Calculated properties

At the r²SCAN with HSE06 band edges level, Sr on Al's site in Al8SbAs7 (space group F-43m) (an ordered alloy, on the 16e site with 4 As neighbours at a mean 2.48 Å, in the growth that favours it most, with chemical potentials relative to the elements of -2.28 eV for Sr and -0.48 eV for Al) (remark: not converged with the cell's size; not checked against measurements) shows a charge-state 0 formation energy (EF at the VB maximum) of 2.90 eV, a charge-state -1 formation energy (EF at the VB maximum) of 3.38 eV and a formation energy with the Fermi level at midgap of 2.56 eV.

At the rev-vdW-DF2 level, the band of the O-H stretch of hydrogen-bonded OH bonded to Si (2 modes per cell) at the reacting site before the step Hf-O-H* + GaMe3 → Hf-O-GaMe2* + CH4 (earlier: HfCl4 binds at O-H and loses Cl as HCl, then H2O replaces the grafted group's Cl with OH, releasing HCl (three times)) on (101)-oriented alpha-cristobalite SiO₂ with 4.9 Q3 Si-OH surface sites per nm² (slab model with a cell area of 1.6 nm²) (remark: such values missed their lab check in r2SCAN+rVV10) shows an intensity-weighted mean harmonic frequency of 3206 cm^-1.